HfTi3O8 (Cm)
functional: r²SCAN+rVV10
formation energy: -3.4 eV/atom

wadeite-type Rb2HfSi3O9
functional: r2SCAN
density: 4.36 g/cm³
energy above competing phases: -34 meV/atom
cohesive energy: 6.25 eV/atom

HgBe2Te3 (Cc)
functional: DD-r²SCANH with spin-orbit coupling
computed band gap: 1.9 eV

B33 TiNi (Cmcm)
functional: r²SCAN, Reuss's bound at 300 K
Reuss bulk modulus at 300 K by r2SCAN: 157.2 GPa
experimental value: TiNi (phase not stated): bulk modulus = 140 GPa

CoSi (Cmcm)
functional: r2SCAN
volume: 11 Å³/atom

SrLaBiZnO6 (P21)
functional: r2SCAN
bulk modulus: 134 GPa

Hf8In4N5 (P-6m2)
functional: r2SCAN
volume: 16 Å³/atom

HoMo2SbO9 (C2/c)
functional: r2SCAN
bulk modulus: 55 GPa

Cs4La7Th5Ge10Se14 (P1)
functional: r2SCAN
computed band gap: 0.0 eV

SrCa2N2 (P-3m1)
functional: HSE06
computed least direct gap: 2.93 eV

Sc4TaC4 (C2/m), isolated O impurity
functional: r2SCAN
change of volume by one atom of O on C's site: -4.1 Å³

Ba3PtO4 (I4/mmm)
functional: HSE06
computed least direct gap: 3.07 eV
computed band gap with spin-orbit coupling: 2.89 eV

ScNb3O6 (P63/mcm)
functional: r2SCAN
shear modulus: 122 GPa
Young's modulus: 297 GPa

V3Cr3C (Fd-3m)
functional: r2SCAN
density: 6.65 g/cm³
energy above competing phases: 148 meV/atom
cohesive energy: 4.66 eV/atom
states at Fermi level: 0.24 per eV per atom

Th3HfO8 (P21/c)
functional: HSE06
computed least direct gap: 6.20 eV
computed band gap with spin-orbit coupling: 6.06 eV

Tm8Ni3Pt21 (Fm-3m), B interstitial (B_i)
functional: r2SCAN
remark: 4f moments left out
binding energy of one added B atom: 2.70 eV
volume that one added B atom takes up: 1.7 Å³
change of the cell's net moment with one B atom added: -4.49 μB

stannite Cu2ZnSiTe4 (I-42m)
functional: r2SCAN
computed gap's slope with the logarithm of the volume: -1.62 eV
gap's slope with pressure: 28.6 meV per GPa
computed least direct gap's slope with the logarithm of the volume: -3.13 eV

V4AlSi2As5 (Cmm2)
functional: r2SCAN
magnetic moment: 0.0 μB/atom

CoAl4 (Cmmm)
functional: r2SCAN
spin polarisation of the current, negative for the minority spin: 0.00 %
lowest plasma frequency of any direction: 3.62 eV
highest plasma frequency of any direction: 5.84 eV
resistivity times mean free path: 18.5 10⁻¹⁶ Ω m²
resistivity times mean free path, along the best axis: 13.2 10⁻¹⁶ Ω m²
resistivity times mean free path, along the worst axis: 26.3 10⁻¹⁶ Ω m²

SrLa3Sc2Ir2O12 (P1)
functional: r2SCAN
density: 7.56 g/cm³
energy above competing phases: 13 meV/atom
cohesive energy: 6.45 eV/atom
states at Fermi level: 0.25 per eV per atom

Cu3O4 (P4/mnc)
functional: r²SCAN+U
largest atomic moment: 0.58 μB
magnetisation: 0.00 T
lead of parallel spins over the best other order: -30 meV per magnetic atom

Cs3Na2Ti8O18 (C2/m)
functional: r2SCAN
remark: the magnetic order is undecided
largest atomic moment: 0.27 μB
magnetisation: 0.02 T
size of the spin polarisation at Fermi level: 78 %
lead of parallel spins over the best other order: -2.5 meV per magnetic atom

Mo3Ga2B4 (Immm)
functional: r2SCAN
bulk modulus: 248 GPa

GdBi7MnGe7Te20 (Cm)
functional: HSE06
computed least direct gap: 1.01 eV

NaCa4Ag2Te6 (R-3m)
functional: r2SCAN
density: 4.84 g/cm³
cohesive energy: 3.49 eV/atom
states at Fermi level: 0.398 per eV per atom

LuScP2 (P4/mmm)
functional: r2SCAN
magnetic moment: 0.0 μB/atom

(010)-oriented La2NiCu2 surface (Cmcm)
functional: BEEF-vdW, on RPBE's structures
adsorption energy of N by BEEF-vdW: -1.19 eV

LuPtB3 (Cmcm)
functional: r2SCAN
magnetic moment: 0.0 μB/atom

(010)-oriented NiPd2Te2 surface (Ibam)
functional: RPBE
adsorption energy of OH by RPBE: 1.34 eV

MgHfNb6O11 (P21/m), (100) surface
functional: r2SCAN
ionization potential: 4.9 eV

BeB2N2 (R-3m)
functional: r2SCAN
formation energy: -0.6 eV/atom

ZnAl2SnAs4 (I-4)
functional: r2SCAN
bulk modulus: 69 GPa